r²SCAN+rVV10 predicts that a loss peak (mostly the O-H stretch of hydrogen-bonded OH bonded to Si; the higher in wavenumber of 2 such) in the infrared difference spectrum (after less before, reacting groups only, field normal to the surface, 20 cm-1 line width) of the step Hf-O-H* + InMe3 → Hf-O-InMe2* + CH4 (earlier: HfCl4 binds at O-H and loses Cl as HCl, then H2O replaces the grafted group's Cl with OH, releasing HCl (three times)) on α-cristobalite SiO2(101) surface with 4.9 single silanol groups per nm² (1.6 nm² cell) (remark: such values missed their lab check in r2SCAN+rVV10; the product may have lower forms) has a harmonic wavenumber of 3359 cm-1.